- Ba2TaSbO6 (R3): hybrid DFT (HSE06) average volume per atom 16.4 Å^3/atom
- Ga4P3SCl (#31): r2SCAN+D4 average volume per atom 21.6 Å^3/atom
- HfHF3 (#166): DFT (r2SCAN) average volume per atom 11.1 Å^3/atom
- La4N3 (#221): DFT-PBEsol average volume per atom 20.2 Å^3/atom
- Li2AuI3 (P-421m): r2SCAN+rVV10 average volume per atom 32.7 Å^3/atom
- LiCoH3 (#221): DFT-PBE average volume per atom 6.6 Å^3/atom
- CsBaScBr6 (#4): r2SCAN+rVV10 average volume per atom 33.6 Å^3/atom
- LiPHF5 (#1): DFT (r2SCAN) average volume per atom 10.8 Å^3/atom
- CsZnNbTe4 (#82): DFT (r2SCAN) average volume per atom 38.8 Å^3/atom
- LiGeI3 (#148): optB86b-vdW average volume per atom 32.6 Å^3/atom
- BaCuZnAs2 (#119): r2SCAN+rVV10 average volume per atom 21.5 Å^3/atom
- LiNiPdGe (Pnma): DFT (r2SCAN) average volume per atom 12.4 Å^3/atom